Simulation summary

* GaAl2BAs4 (R3m, No. 160): r2SCAN meta-GGA calculated widest band gap in the vicinity of the Fermi level 0.461 eV, calculated HOMO-LUMO energy gap ΔE_HL 0.461 eV